First-principles data

DFT (PBE) gives ordered InAs0.5P0.5 (No. 115) a V/N of 28 Å³ per atom.
DFT (PBE) predicts that a nanosheet of HfSeTe (bilayer, parallel stacking, Te over Te) (remark: doubtful) has a WF of 4.9 eV.
optB86b-vdW predicts that a nanosheet of MoTe2 (molybdenum ditelluride) has an IP of 5.1 eV.
AM05 predicts that Ni6MoCr (No. 11) ((2,2) superlattice) (remark: not the ground state; doubtful) has an enthalpy of formation of -0.1 eV/atom.
DFT (PBEsol) gives RhNiCu (Imm2) an electronic DOS in a window of about ±0.4 eV centered on the Fermi energy of 1.306 states/eV per atom, a spin polarisation near the Fermi level of -30.40 % and a largest atomic spin magnetic moment of 0.650 Bohr magnetons.
DFT (LDA) predicts that HfV2TiSi8 (Amm2) (remark: doubtful: it includes the strain energy of another functional's geometry) has an enthalpy of formation of -0.5 eV/atom.
DFT (PBE) gives Ga3PAs2 (I-4m2) a V/N of 23 Å³ per atom.
rigid-ion Morse (force field) gives SnSiO4 (F-43m) a Voigt-Reuss-Hill Poisson ratio ν_VRH of 0.389, a longitudinal sound speed in the polycrystalline material of 7.048 km s⁻¹, a polycrystalline transverse sound velocity of 3.004 km s⁻¹ and a Debye temperature from elastic constants of 357.9 K.
PBE0@PBE gives a nanosheet of BiSnSbS4 (bilayer, 180° twist, S above subsurface S) a calculated bandgap of 1.5 eV.
PBE+D3 gives a nanosheet of Ge2P2Te (bilayer, one layer rotated by 180°, P directly above P) a WF of 4.8 eV.
DFT (PBEsol) predicts that AuAgSrEuAs2 (No. 156) ((1,1) superlattice) has an enthalpy of formation of -0.9 eV/atom.
DFT (PBEsol) gives LuCsSeS (No. 10) ((1,1) superlattice) an enthalpy of formation of -1.8 eV/atom.
DFT (PBEsol) gives Mo2SrBaO6 (No. 123) an electronic DOS in a window of about ±0.4 eV centered on the Fermi energy of 0.372 states/eV per atom.
DFT (PBE) predicts that Ca2SrBaN2Cl2 (No. 160) ((1,1) superlattice) has a bulk modulus B of 50 GPa.
HSE06@PBE gives a sheet of Ga2TeSe (two layers, parallel, Se over a hollow) (remark: doubtful) an IP of 5.2 eV.
DFT (PBEsol) predicts that MgSnGe2N4 (No. 8) has a V/N of 13 Å³ per atom.